First-principles data

r2SCAN on r2SCAN+rVV10 geometries predicts that the adsorbed product of the step O-H* + Si2H6 → O-SiH3* + SiH4 on hydroxylated α-Al2O3(0001), with 15.3 bridging OH per nm² (coverage 0.73 per nm²) (remark: the product may have lower forms) has a vacuum-level shift upon adsorption (vs. the adsorbate-free surface) of 0.27 eV.
r2SCAN on r2SCAN+rVV10 geometries gives reacted HfF4 (split into F2Hf (on O) and 2 × F (on Si)) on dehydrated a-SiO2 surface carrying free OH groups (1.4 per nm²) alongside strained, exposed Si atoms (adsorbed at an areal density of 0.69/nm²) (remark: one small patch, and a learned potential made the glass; the surface is metastable, as it has a lower form; other products may be lower) a vacuum-level shift upon adsorption (vs. the adsorbate-free surface) of 0.28 eV.
r2SCAN on r2SCAN+rVV10 geometries predicts that intact adsorbed BuSH on hydroxylated monoclinic HfO2(-111), with 2.3 terminal OH and 2.3 bridging OH per nm² (coverage 0.76 per nm²) has a vacuum-level shift upon adsorption (vs. the adsorbate-free surface) of -0.30 eV.
r2SCAN on r2SCAN+rVV10 geometries gives the adsorbed product of the step Hf(NEtMe)4 → Hf(NEtMe)3* + NEtMe* on p(2×2) asymmetric-dimer reconstruction of clean Si(100) (adsorbed at an areal density of 0.85/nm²) (remark: the product may have lower forms) a vacuum-level shift upon adsorption (vs. the adsorbate-free surface) of -1.70 eV.
r2SCAN on r2SCAN+rVV10 geometries predicts that reacted acetic acid (split into C2H3O (on N and Si) and OH (on Si)) on pristine β-Si3N4(0001) (adsorbed at an areal density of 0.67/nm²) (remark: the surface is metastable, as it has a lower form; other products may be lower) has a vacuum-level shift upon adsorption (vs. the adsorbate-free surface) of -0.40 eV.
r2SCAN on r2SCAN+rVV10 geometries gives reacted ClF3 (split into ClF2 (on In and O) and F (on Zn)) on clean amorphous InGaZnO4 (adsorbed at an areal density of 0.86/nm²) (remark: one small patch, and a learned potential made the glass; other products may be lower) a vacuum-level shift upon adsorption (vs. the adsorbate-free surface) of -0.36 eV.